Compound	Case	Theory	Remark	Lower limit of log10 of the uptake rate on Co(0001) over that on SiO2 (400 °C)	Lower limit of log10 of the uptake rate on Co(0001) over that on SiO2 (550 °C)	Upper limit of log10 of the uptake rate on Co(0001) over that on SiO2 (400 °C)	Upper limit of log10 of the uptake rate on Co(0001) over that on SiO2 (550 °C)
pristine Co(0001) compared to a-SiO2 with a surface OH density of 4.1 per nm²	initial uptake of MoOF4 with no inhibitor, P_prec = 10 Pa	transition-state theory on r2SCAN+rVV10 (no better than guessing on published processes)	this method missed its lab check on sticking probabilities; first steps on ideal surfaces, not a film's selectivity; one patch of a glass that a learned potential made; the limits are for a further step that takes 1 s or no time; the slab has a lower form; this approach missed its lab check on selectivity; uptake on Co(0001) may be too high	-0.5	-2.7	0.5	1.1